Calculated properties

r²SCAN+rVV10 run on CoTh2Br2 in C2/m finished: DOS at EF with SOC = 0.55 per eV per atom
r²SCAN run on Pd6Pt2Al in C2/m finished: DOS at EF with SOC = 1.10 per eV per atom